At the PBEsol level, Co₄Al₃Si (P4/mmm, no. 123) shows a C13 of 158.6 GPa, a C33 of 265.7 GPa, a C44 of 145.7 GPa, a maximum local spin moment of 0.445 μ_B, a magneto-crystalline anisotropy energy per atom (positive values indicate an easy axis) of 0.000 meV atom⁻¹ and a K_u of -0.004 MJ/m³.